Calculated properties

Task: estimate the HSE06 result for the Ga(Zr)–Nb(Zr) center in monoclinic O₂Zr (charge -1, spin 1/2, about C1 symmetry, nucleus: Nb with 7 O at 1.99 to 2.28 Å, part of the defect and with the most spin) (remark: transition-metal guests' couplings missed their lab check; the orbital term is left out, and may be large).
Answer: axial ⁹³Nb hyperfine coupling b (A∥ = a + 2b) 108 MHz